Relaxed structures from a DFT study of interstitial In near the interface of amorphous Al2O3 on amorphous InGa3Zn2O8

They can include metastable forms and reference structures, such as a clean host or a free molecule. Learned potentials proposed many of the starting structures, and made any amorphous part.

A periodic cell (Al104Ga60In21O316Zn40, charge +2, net moment 1 μB), relaxed in HSE06:
541
Lattice="11 11 0 -11 11 0 0 0 25.3497" pbc="T T T"
Ga -2.654 3.896 0.218
O -3.168 9.351 0.219
O 7.904 9.377 0.211
O 0.218 9.909 0.235
Ga -2.605 14.925 0.217
O 0.3 20.914 0.274
In 2.536 3.903 0.389
In 2.533 14.927 0.381
Zn 3.568 11.729 0.625
O -5.401 7.187 0.69
Zn -3.526 11.287 0.667
Zn 7.611 11.336 0.673
Zn -7.399 11.69 0.669
O 5.891 7.18 0.908
Ga -1.455 9.066 0.924
Ga -5.438 16.22 0.912
Ga -1.383 20.092 0.903
Ga 3.214 7.314 1.008
Ga 5.541 16.231 0.954
Ga 3.463 18.342 0.971
O -2.11 5.47 1.133
O 3.703 5.509 1.068
O 3.687 16.474 1.12
In -0.105 6.17 1.191
O 1.393 7.726 1.176
O -5.219 14.17 1.183
O 5.793 14.191 1.198
O -2.021 16.472 1.151
In 0 17.194 1.226
O 1.532 18.726 1.17
O -2.013 2.838 1.605
O 3.232 10.126 1.63
O 2.95 13.331 1.643
O -2 13.83 1.582
Zn -0.045 13.87 1.64
Zn -0.061 2.899 1.671
O 0.336 11.961 1.713
O -8.019 13.325 1.668
O 0.365 1.012 1.759
Zn 1.368 9.887 1.846
O -7.711 10.146 1.76
Zn -9.549 9.697 1.888
O -2.047 10.527 2.125
O 9.02 10.557 2.118
O 6.333 11.372 2.122
O -4.736 11.357 2.2
O -1.153 7.772 2.335
O 0.75 15.478 2.329
O -1.11 18.81 2.313
O 0.717 4.526 2.357
Ga -4.96 13.105 2.613
Ga 6.043 13.086 2.607
O -7.062 7.83 2.75
O 3.914 7.839 2.671
O -5.018 5.51 2.793
Zn -2.727 6.365 2.785
O -5.023 16.447 2.772
Zn -2.651 17.439 2.758
Ga 5.657 7.286 2.956
O -3.757 7.977 3.123
Ga -0.754 11.387 3.113
Ga 10.294 11.407 3.15
Zn -2.302 14.662 3.243
Zn -2.299 3.591 3.32
Ga -5.396 7.281 3.334
O 7.286 7.994 3.251
Ga 3.804 9.92 3.327
In -3.729 9.989 3.446
In 7.335 10.025 3.402
Ga -8.179 13.021 3.444
Ga 2.815 13.062 3.427
Ga -7.144 9.888 3.467
O 0.344 9.855 3.575
O 0.382 20.851 3.59
O 1.021 6.776 3.947
Ga -0.263 8.083 3.934
O -6.352 13.549 3.863
O -3.735 13.47 3.948
O 4.644 13.525 3.851
Zn -6.236 15.577 3.902
Zn 4.794 15.558 3.939
O 0.956 17.734 3.871
Ga -0.274 19.091 3.949
O 2.807 11.375 4.025
O 7.245 13.404 3.979
Ga 1.266 4.871 4.082
Ga 1.25 15.83 4.066
O 5.409 9.958 4.221
O -8.118 11.374 4.162
O -1.029 1.867 4.293
O -2.317 5.19 4.314
Zn 2.894 7.178 4.318
O -1.014 12.833 4.262
O -2.269 16.229 4.266
Zn 2.812 18.129 4.28
O -5.579 9.74 4.405
O 1.771 2.995 4.549
O 1.732 13.955 4.567
O 3.134 5.228 4.731
O 3.095 16.197 4.654
O 3.006 8.997 4.941
O -2.405 10.673 4.926
O 8.662 10.671 4.911
O -8.048 8.912 5.017
O 5.09 7.316 5.055
Zn -9.397 10.338 5.11
Zn 1.597 10.35 5.071
O -5.88 7.186 5.156
Ga -2.704 12.516 5.195
Ga 8.256 12.474 5.261
O -0.927 8.046 5.633
Ga 5.475 13.38 5.565
Ga -5.513 13.465 5.554
O -5.108 15.28 5.642
O -0.944 19.016 5.626
Ga 4.777 9.022 5.692
O 5.881 15.203 5.662
O 0.539 4.716 5.831
Zn -0.27 13.879 5.825
O 0.503 15.693 5.807
Zn -0.328 2.943 5.852
Ga -6.399 8.82 5.969
O -4.357 12.17 6.132
In -3.173 15.962 6.124
In -3.217 4.957 6.207
O 6.594 12.047 6.151
Zn 4.794 5.945 6.303
Zn 4.79 16.842 6.446
O -2.27 2.831 6.522
In 2.45 3.849 6.489
O -2.245 13.866 6.474
In 2.434 14.869 6.493
Zn -0.265 6.347 6.577
Zn -0.272 17.322 6.573
In -1.911 9.561 6.66
In 9.117 9.568 6.663
O 0.638 10.346 6.688
O 3.996 13.38 6.712
O 0.571 21.298 6.689
O -6.932 13.473 6.762
O -6.456 10.413 7.001
O 7.102 9.125 7.109
O 4.582 10.154 7.1
O -3.898 9.146 7.248
O 0.963 2.491 7.423
O -1.823 5.718 7.445
Ga -4.685 10.79 7.357
O 0.973 13.458 7.442
O -1.866 16.73 7.443
O 1.279 7.119 7.514
O 1.294 18.048 7.481
Ga 6.331 10.761 7.598
O -4.727 17.05 7.6
O 3.646 5.138 7.738
O -4.693 5.979 7.667
Zn 1.649 11.619 7.713
O 3.584 16.077 7.735
O -6.769 8.008 7.771
Ga 0.837 8.831 7.784
Zn -9.534 11.609 7.751
Ga 0.848 19.749 7.757
O -2.131 11.268 7.996
O 8.725 11.214 8.104
Ga -6.569 12.822 8.434
Ga 4.436 12.96 8.441
In -2.942 13.174 8.424
O -0.907 8.975 8.527
In 8.054 13.269 8.515
O -0.891 19.879 8.461
O 4.266 7.855 8.629
Zn 2.723 6.704 8.737
In 6.341 7.876 8.686
Ga -7.141 9.721 8.667
O -4.87 12.119 8.704
O 6.136 12.309 8.697
Ga -5.686 15.862 8.711
Zn 2.845 17.684 8.687
In -4.799 7.786 8.799
O -8.961 9.441 8.924
Ga 3.906 9.667 8.875
O -7.886 11.673 8.855
O 3.234 11.68 8.888
O 2.013 9.526 8.956
Ga 5.493 15.827 9.007
O -3.975 14.928 9.053
Ga 0.364 2.754 9.186
O -3.836 4.032 9.174
Ga 0.349 13.71 9.195
Zn -2.146 16.123 9.216
Zn -2.186 5.201 9.254
O -1.326 3.263 9.544
O 5.765 9.895 9.48
O -1.384 14.207 9.514
O 0.235 0.863 9.619
O -5.524 9.638 9.646
Ga -1.355 10.836 9.677
O 0.246 11.871 9.72
O -6.556 14.187 9.679
O 4.461 14.325 9.653
O 1.602 3.96 9.835
Ga 9.571 10.942 9.77
O 1.572 14.901 9.891
O -3.158 18.293 9.929
Ga -1.436 18.912 9.912
O -6.094 6.301 9.985
O -3.132 7.217 9.953
Ga -1.437 7.91 9.966
O -0.705 6.284 10.257
Zn -9.119 10.991 10.332
Zn 1.943 11.057 10.34
O -0.858 17.239 10.302
O 5.323 5.579 10.417
O -2.736 11.896 10.516
Zn -4.677 11.17 10.56
Zn 6.372 11.397 10.587
O 8.271 12.082 10.573
O 2.178 17.858 10.666
Ga 2.994 3.263 10.845
O 2.434 6.817 10.796
Ga 3.076 14.333 10.853
O -1.169 9.457 11.021
O -1.22 20.483 10.981
In -4.755 14.758 11.138
In 0.74 16.372 11.206
In 0.802 5.383 11.271
O -8.047 9.773 11.331
O 3.118 9.782 11.262
O -8.62 12.664 11.502
O 2.45 12.709 11.518
In -1.809 2.655 11.699
In -1.788 13.419 11.675
Zn -3.336 17.509 11.741
Zn -3.24 6.335 11.783
Ga 4.241 6.363 11.761
Ga 4.382 17.393 11.761
Ga 2.176 19.262 11.905
Ga 2.261 8.351 11.983
O 0.009 3.579 12.106
O 3.452 4.551 12.103
O -5.689 11.963 12.063
O 5.349 12.098 12.072
O -0.133 14.565 12.086
O -2.95 15.557 12.07
O 3.563 15.656 12.051
O -2.775 4.506 12.164
O 5.899 7.14 12.34
O -4.973 6.991 12.409
Zn -7.342 11.09 12.539
Zn 3.753 11.153 12.508
O -0.708 1.076 12.828
Ga 1.075 1.482 12.848
Ga 1.121 12.442 12.831
Ga -1.179 20.11 12.839
Ga -1.141 9.108 12.877
O -0.665 11.991 12.865
O -2.528 7.881 12.97
O 0.651 8.327 12.988
O 3.462 18.474 13.015
O -2.599 18.918 12.97
O 0.582 19.291 12.954
O 3.425 7.46 13.109
O 0.723 5.655 13.346
O 0.719 16.612 13.29
Ga -4.778 12.738 13.432
Ga 6.631 8.342 13.547
O 2.05 10.968 13.493
Ga 6.213 12.888 13.452
O -5.047 14.621 13.456
Ga -4.276 8.286 13.57
O -9.025 11.009 13.552
O -2.948 13.138 13.604
O 8.055 13.134 13.629
O 6.023 14.698 13.702
Al -3.148 4.119 13.849
Zn 4.039 4.068 13.832
O -4.426 10.094 13.831
O 6.499 10.123 13.816
Al 0.161 15.042 13.844
Al -3.132 15.089 13.813
Zn 4.154 15.166 13.783
Al 0.185 4.069 13.889
O 1.377 13.757 14.013
O 1.398 2.772 14.056
Al 0.759 7.084 14.311
Al 0.723 18.045 14.252
O 9.706 10.032 14.423
O -1.269 10.008 14.481
O -1.447 4.05 14.612
Ga -1.511 11.911 14.637
Ga 9.443 11.96 14.584
O -1.468 15.054 14.572
O -3.488 5.629 14.81
O -3.525 16.586 14.76
Al -7.254 7.516 14.858
Al 3.751 7.497 14.916
O 4.211 5.688 15.034
O 4.216 16.726 15.034
O -5.204 7.637 15.119
O 5.787 7.618 15.12
O -7.583 9.311 15.134
O 3.441 9.305 15.141
Al -8.955 10.461 15.201
Al 2.085 10.461 15.167
O -5.445 12.386 15.151
O 5.529 12.403 15.153
O -0.642 7.294 15.324
O 2.09 17.824 15.286
O -0.674 18.276 15.262
O 2.102 6.822 15.37
Al -4.505 10.848 15.394
Al 6.474 10.886 15.372
O 3.312 14.45 15.51
O 3.321 3.424 15.564
Al -5.107 5.816 15.645
Al -5.118 16.799 15.636
Al -2.199 6.505 15.738
Al -2.223 17.486 15.697
Al 1.493 2.507 15.841
Al 1.525 13.524 15.804
O 0.833 15.293 15.816
O -0.438 1.923 15.881
O 0.856 4.297 15.861
Al 2.542 5.133 15.899
O -2.907 11.398 15.934
O 8.085 11.397 15.922
O -0.423 12.927 15.866
Al 2.539 16.146 15.85
Al -1.022 19.986 15.893
Al -0.997 8.988 15.989
O 0.745 9.648 16.032
O 2.34 11.964 16.034
O -2.687 8.222 16.119
O -8.678 11.96 16.071
O -2.688 19.208 16.097
O 0.685 20.648 16.054
Al -6.183 13.693 16.218
Al 4.818 13.738 16.19
Al -1.146 3.581 16.393
Al -1.128 14.587 16.374
O -5.118 15.109 16.436
O 5.854 15.155 16.502
O -5.227 9.798 16.57
O 5.794 9.803 16.556
Al 6.652 8.214 16.749
Al -4.35 8.219 16.773
Al -6.892 9.346 16.794
Al 4.134 9.353 16.786
O -1.946 5.203 16.945
O -1.952 16.196 16.908
O -2.841 2.896 16.968
O -6.915 7.627 17.012
O 4.103 7.633 17.028
O -2.821 13.887 16.959
O -4.253 6.387 17.196
O -4.256 17.363 17.172
Al -3.619 4.45 17.372
Al -3.61 15.431 17.353
Al -2.948 12.235 17.505
Al 8.055 12.234 17.489
O 2.659 5.29 17.638
O -8.082 10.194 17.644
O 2.624 16.297 17.595
O 2.971 10.215 17.652
O -6.618 12.938 17.695
O 4.39 12.968 17.674
O 1.625 2.583 17.783
Al 1.225 9.632 17.766
O 1.634 13.586 17.752
Al 1.168 20.622 17.798
Al -8.254 12.022 17.937
Al 2.773 12.043 17.912
O -0.718 9.134 18.072
Al 2.915 17.965 18.143
O -0.587 3.49 18.201
Al 2.93 6.969 18.167
O 1.489 7.974 18.248
O -0.574 14.493 18.187
O 1.469 18.955 18.244
O -0.718 20.128 18.166
O -4.372 11.633 18.347
O 6.625 11.629 18.333
Al 1.285 4.338 18.382
Al 1.275 15.344 18.366
Al 0.008 1.824 18.547
O -4.061 8.538 18.5
O 6.934 8.528 18.474
O -1.521 11.842 18.465
O 9.448 11.838 18.497
Al 0.032 12.823 18.524
O 0.226 5.742 18.604
O -10.025 11.235 18.587
O 1.004 11.226 18.566
O 0.209 16.74 18.614
Al -3.663 17.828 18.94
Al -1.438 5.078 18.957
Al -3.648 6.839 18.957
Al -0.148 7.447 18.966
Al -1.444 16.069 18.965
Al -0.172 18.449 18.977
O -3.393 4.804 19.093
O -1.9 6.884 19.091
O -3.406 15.782 19.079
O -1.922 17.861 19.088
Al -5.784 12.544 19.234
Al 5.228 12.572 19.214
Al -1.427 10.274 19.318
Al -4.535 10.052 19.439
Al 6.474 10.071 19.377
Al 9.545 10.272 19.365
O -6.227 9.373 19.588
O 4.827 9.357 19.66
O -7.532 11.928 19.686
O 3.488 11.949 19.668
O 3.546 6.807 19.791
O 3.559 17.79 19.756
O 1.991 4.254 20.093
O -4.944 6.448 20.108
O 6.048 6.444 20.1
O -4.976 13.921 20.149
O 6.063 13.918 20.126
O 1.986 15.252 20.071
O -2.912 10.144 20.208
O 8.044 10.079 20.231
O 0.588 12.907 20.231
O 0.568 1.924 20.253
Al -9.93 11.176 20.482
Al 1.112 11.155 20.457
Al -4.773 15.706 20.537
Al 6.236 15.705 20.528
Al -6.013 7.849 20.582
O -8.845 9.743 20.581
O 2.232 9.745 20.605
O -5.197 11.464 20.63
O 5.797 11.473 20.623
O -1.118 4.71 20.677
O 0.289 7.506 20.681
Al 5.002 7.841 20.653
O -0.432 10.317 20.736
Al -7.164 10.445 20.67
Al 3.901 10.498 20.676
O -1.131 15.699 20.684
O 0.258 18.499 20.695
Al 3.031 5.513 20.848
Al 3.042 16.503 20.819
O -0.483 21.37 20.793
Al 1.415 14.029 21.241
Al 1.4 3.042 21.261
O 4.467 4.648 21.445
O 4.46 15.596 21.381
Al 0.132 5.838 21.535
Al 1.829 8.152 21.54
O -4.659 8.689 21.476
Al -4.342 12.817 21.481
Al 6.664 12.826 21.479
Al 0.146 16.819 21.536
Al 1.8 19.159 21.526
O 6.335 8.584 21.648
O -7.317 8.235 21.843
O 1.88 6.255 21.944
O 3.695 8.149 21.92
Al -3.285 9.616 21.858
Al 7.7 9.571 21.899
O 1.903 17.269 21.915
O -3.724 4.876 22.028
O 8.343 13.348 21.964
O -2.672 13.368 21.957
O -3.737 15.9 22.04
Al -2.036 4.223 22.144
Al -2.057 15.221 22.14
O 1.104 11.411 22.248
O 2.789 13.434 22.241
O -9.899 11.425 22.276
O -8.221 13.463 22.264
O 0.498 3.988 22.401
O 0.537 14.996 22.384
O -7.007 10.935 22.47
O 4.016 10.912 22.492
Al -0.28 10.187 22.554
Al 4.224 14.385 22.647
Al -0.281 21.198 22.598
O -1.815 9.072 22.687
Al -6.773 14.39 22.668
O -1.802 20.066 22.714
O -1.137 6.041 22.761
O -3.8 11.124 22.828
O -5.293 13.444 22.847
O 5.717 13.466 22.836
O -1.107 17.023 22.78
O 7.196 11.099 22.857
O 0.894 8.84 23.026
Al -8.426 11.833 23.041
Al 2.575 11.811 23.025
O 0.91 19.847 23.034
Al -4.36 5.763 23.429
O -5.917 6.419 23.378
Al -6.718 7.929 23.445
Al -2.471 12.389 23.446
Al -1.694 7.487 23.513
Al 4.284 7.93 23.537
Al -5.534 10.816 23.485
Al 5.473 10.798 23.54
Al 8.534 12.372 23.45
Al -4.327 16.784 23.463
Al -1.638 18.482 23.532
O 5.117 6.434 23.647
O -0.973 11.496 23.823
O -1.677 3.776 23.941
O 10.032 11.492 23.882
O -1.676 14.757 23.921
O -3.362 7.121 23.993
Al 0.088 14.983 24.047
O -3.305 18.122 24.018
Al 0.084 3.97 24.07
O -5.528 9.147 24.082
O 5.462 9.146 24.208
O -6.875 14.485 24.425
O 4.108 14.498 24.403
O -8.025 8.04 24.621
O 2.918 8.035 24.656
O -8.837 11.576 24.697
O 2.121 11.559 24.668
O -4.323 4.586 24.816
Al 1.07 8.416 24.771
Al -5.221 13.576 24.761
Al 5.764 13.61 24.755
O -4.272 15.577 24.827
Al 1.149 19.407 24.772
O -5.808 11.842 24.896
O 5.162 11.89 24.883
O -3.414 12.904 24.858
O 7.591 12.937 24.85
O 0.969 5.156 25.012
O -0.707 7.709 24.97
Al -4.366 8.186 25.024
O 0.974 16.159 24.995
O -0.63 18.715 24.979
O 0.57 2.609 25.082
Al 6.704 8.187 25.064
O 0.539 13.603 25.053
Al 0.456 0.769 25.234
Al 0.406 11.768 25.163
